{"compound": "Cu7Al3", "space_group": "C2/m, No. 12", "method": "DFT (r2SCAN)", "L*": 78, "a*": 0.00, "CIELAB b*": -2, "chroma in the CIE L*a*b* colour space": 2}
{"compound": "Sr3Au6Ge2Si", "space_group": "P-3m1, No. 164", "method": "DFT (r2SCAN)", "number of electrons in occupied 5d states per Au atom": 9.7, "centre of gravity of the occupied Au 5d states with respect to the Fermi energy [eV]": -4.98, "number of electrons in occupied 4s states per Ge atom": 1.7, "centre of gravity of the occupied Ge 4s states with respect to the Fermi energy [eV]": -8.26, "number of electrons in occupied 4p states per Ge atom": 3.3, "centre of gravity of the occupied Ge 4p states with respect to the Fermi energy [eV]": -2.48}
{"compound": "marcasite-type RuSb2", "space_group": "Pnnm", "method": "DFT (r2SCAN)", "electron effective mass along a [m_e]": 0.54, "electron mass parallel to the c-axis [m_e]": 0.60, "effective electron mass in the b direction [m_e]": 1.8}
{"compound": "SrPt2Al", "space_group": "R-3m, No. 166", "method": "DFT (r2SCAN)", "absorption cross section per unit volume of a small sphere in water from 400 to 700 nm [μm²/μm³]": 26, "absorption cross section per unit volume of a small sphere in water from 700 to 1350 nm [μm²/μm³]": 4.4}